First-principles data

BiSbSe$_3$, 2D slab
functional: HSE06
EA: 4.90 eV

BaPbHf$_2$O$_6$ [P4/mmm, tetragonal]
functional: PBEsol
theoretical E$_g$^dir: 3.573 eV

ScAlO$_3$ (scandium orthoaluminate) [C2/m, monoclinic], (001) plane strained biaxially by -2.25%
functional: PBE
distance from Al to its farthest first-shell neighbor: 2.116 angstrom
strain along the (001) plane normal: 1.593 %

NiSi$_3$P$_4$ [I$\bar{4}$2m, tetragonal], at 4 GPa
functional: GW (G₀W₀@PBEsol)
theoretical E$_g$^dir: 0.806 eV